Computed values

| Crystal | Space group | System | Functional | Remark | Result |
|---|---|---|---|---|---|
| SnSiTe3 | P-31m | - | r²SCAN+rVV10 | - | energy of formation -0.19 eV per atom |
| YSc3P4 | Pm-3m | - | PBEsol | - | transverse speed of sound in a polycrystal 4.145 km/s; elastic Debye temperature 511.2 K |
| Lu2AsBi | #166 | lattice fixed to that of La2AsBi | revTPSS | - | density of states within about 0.2 eV of the Fermi level 0.173 states/eV per atom; mean Fermi velocity 5.232 10⁵ m/s |
| ZnCo4Sc | #216 | +4.5% uniaxial strain parallel to [111] | MS-B86bl | - | volume 13.1 Å³ per atom |
| Y5B | #166 | - | PBEsol | - | elastic constant C44 19.55 GPa; Poisson's ratio (Hill average) 0.361; longitudinal speed of sound in a polycrystal 3.619 km/s; transverse speed of sound in a polycrystal 1.689 km/s; elastic Debye temperature 188.0 K |
| AlZn3Ba | #107 | - | r²SCAN+rVV10 | - | volume 22.0 Å³ per atom |
| SnAu2BeS4 | #82 | - | PBEsol | without LO-TO splitting | top optical phonon 514 cm⁻¹ |
| Sn7Ge3PbSi | #156 | - | rVV10 | doubtful: it includes the strain energy of another functional's geometry | energy of formation 0.12 eV per atom |